Simulation summary

Q: What does HSE06 on r2SCAN geometries give for α-Ga2O3 (R-3c) with Ge on 6.25% of the Ga sites (2.6×10²¹ cm⁻³) (periodic array of neutral dopants, at the undoped r2SCAN lattice, no spin-orbit coupling) (remark: not checked against measurements)?
A: The dopant scattering strength for electrons 1.91 eV from the band edge at scattering vector 0.86 Å⁻¹, as rms matrix element times cell volume is 78 eV Å³.

Task: estimate the HSE06 on r2SCAN geometries result for AlN (P63mc) with Se on 2.78% of the N sites (1.3×10²¹ cm⁻³) (periodic array of neutral dopants, at the undoped r2SCAN lattice, site symmetry m, no spin-orbit coupling) (remark: not checked against measurements).
Answer: dopant scattering strength for electrons 0.80 eV from the band edge at scattering vector 0.63 Å⁻¹, as rms matrix element times cell volume 40 eV Å³

Task: estimate the HSE06 on r2SCAN geometries result for wz-CdS (P6_3mc) with 2.78% Ga substitution on the Cd sublattice, 5.5×10²⁰ cm⁻³ (periodic array of neutral dopants, at the undoped r2SCAN+rVV10 lattice, no spin-orbit coupling) (remark: not checked against measurements).
Answer: dopant scattering strength for electrons 0.85 eV from the band edge at scattering vector 0.47 Å⁻¹, as rms matrix element times cell volume 170 eV Å³

Q: What does LAK on r2SCAN geometries give for heavily As-doped diamond (Fd-3m, doping concentration 2.8 × 10²¹ cm⁻³, 1.56% of C lattice sites) (periodic array of neutral dopants, at the undoped r2SCAN lattice, no spin-orbit coupling) (remark: not checked against measurements)?
A: The dopant scattering strength for electrons 0.00 eV from the band edge at scattering vector 0.88 Å⁻¹, as rms matrix element times cell volume is 42 eV Å³.

Task: estimate the HSE06 on r2SCAN geometries result for rutile-phase GeO2 (space group P42/mnm) with 6.25% of the Ge atoms replaced by Si (2.2×10²¹ cm⁻³) (periodic array of neutral dopants, at the undoped r2SCAN lattice, no spin-orbit coupling) (remark: not checked against measurements).
Answer: dopant scattering strength for electrons 1.89 eV from the band edge at scattering vector 0.90 Å⁻¹, as rms matrix element times cell volume 38 eV Å³

Q: What does TASK on r2SCAN geometries give for AlN (P63mc) with P on 2.78% of the N sites (1.3×10²¹ cm⁻³) (periodic array of neutral dopants, at the undoped r2SCAN lattice, no spin-orbit coupling) (remark: not checked against measurements)?
A: The dopant scattering strength for electrons 0.80 eV from the band edge at scattering vector 0.63 Å⁻¹, as rms matrix element times cell volume is 78 eV Å³.

Q: What does LAK on r2SCAN geometries give for anatase TiO2 (I41/amd) with F on 3.12% of the O sites (1.8×10²¹ cm⁻³) (periodic array of neutral dopants, at the undoped r2SCAN lattice, no spin-orbit coupling) (remark: not checked against measurements)?
A: The dopant scattering strength for electrons 0.12 eV from the band edge at scattering vector 0.66 Å⁻¹, as rms matrix element times cell volume is 2 eV Å³.

Task: estimate the LAK on r2SCAN geometries result for cubic SrTiO3 (Pm-3m) with Zr on 12.5% of the Ti sites (2.1×10²¹ cm⁻³) (periodic array of neutral dopants, at the undoped r2SCAN lattice, no spin-orbit coupling) (remark: not checked against measurements; forms that distort the whole host were lower).
Answer: dopant scattering strength for electrons 0.09 eV from the band edge at scattering vector 0.80 Å⁻¹, as rms matrix element times cell volume 79 eV Å³